Simulation summary

Ca2LaRuO6 (P-1), at the lattice parameters of Ba2LaRuO6; HSE06 hybrid DFT (remark: doubtful: the cells may differ in a second way, such as a distortion that only some of them made, so their differences needn't come from the stated change; without LO-TO splitting); ω<sub>max</sub>(Γ) 645 cm-1
chromium silicide Cr<sub>3</sub>Si (No. 225), [001] axis strained uniaxially by +1.6%; DFT (PBEsol) (remark: without LO-TO splitting); ω<sub>max</sub>(Γ) 389 cm-1
rubidium radium fluoride RbRaF<sub>6</sub> (No. 200), [001] axis strained uniaxially by +1%; r2SCAN meta-GGA (remark: without LO-TO splitting); ω<sub>max</sub>(Γ) 317 cm-1
niobium molybdenum nitride NbMoN (No. 129); HSE06 hybrid DFT (remark: without LO-TO splitting); ω<sub>max</sub>(Γ) 608 cm-1
Mn<sub>2</sub>GeS<sub>4</sub> (No. 121); SevenNet-l3i5 (machine-learned potential) (remark: doubtful: it relaxed to a cell whose proportions differ from the given one's by over 8%; without LO-TO splitting); ω<sub>max</sub>(Γ) 357 cm-1
Zr-Mo-Au compound Zr<sub>2</sub>MoAu (No. 225), +2% (001) biaxial strain; r2SCAN meta-GGA (remark: without LO-TO splitting); ω<sub>max</sub>(Γ) 200 cm-1
A15 Fe (No. 223); EAM (force field) (remark: without LO-TO splitting); ω<sub>max</sub>(Γ) 401 cm-1
indium gallium phosphide InGa<sub>3</sub>P<sub>4</sub> (No. 38); r2SCAN meta-GGA (remark: without LO-TO splitting); ω<sub>max</sub>(Γ) 371 cm-1
Pb<sub>2</sub>HgSeTe<sub>2</sub> (No. 44); PET-OMat-S (machine-learned potential) (remark: without LO-TO splitting); ω<sub>max</sub>(Γ) 105 cm-1
Y<sub>2</sub>Fe<sub>2</sub>CSi<sub>2</sub> (No. 12), at 1.5 gigapascals; PET-OMat-S (machine-learned potential) (remark: without LO-TO splitting); ω<sub>max</sub>(Γ) 871 cm-1
Sr-Pt-Ga compound SrPt<sub>3</sub>Ga<sub>2</sub> (No. 191); HSE06 hybrid DFT (remark: without LO-TO splitting); ω<sub>max</sub>(Γ) 241 cm-1
B<sub>2</sub>AsN (No. 115), +1% (001) biaxial strain; SG4 (remark: without LO-TO splitting); ω<sub>max</sub>(Γ) 824 cm-1